Simulation summary

formula & symmetry & functional & density of states within about 0.2 eV of the Fermi level [states/eV per atom] \\
\hline
IrPtGe2 & Pmn21 & PBEsol & 0.150 \\